Simulation summary

an O vacancy with added S near the interface of amorphous Al2O3 on amorphous InGaZn4O7, 0.1 Å into the amorphous Al2O3 from interface 1 by DFT-HSE06 (remark: one site in one model; shallow levels aren't counted; the defect moves or rebonds away from this site; includes a wider rearrangement of the stack; a more oxidized form may be more stable; a charge that is stable in HSE06 wasn't tried in r2SCAN; its depth differs with its charge) -> thermodynamically stable charge state with EF at the valence band maximum of amorphous InGaZn4O7 6 e
N_O point defect close to the interface of amorphous HfO2 on amorphous InGaZn4O7, 6.7 Å into the amorphous InGaZn4O7 from interface 1 by TASK (remark: one site in one model; shallow levels aren't counted; includes a wider rearrangement of the stack; a more oxidized form may be more stable; its depth differs with its charge) -> thermodynamically stable charge state with EF at the valence band maximum of amorphous InGaZn4O7 5 e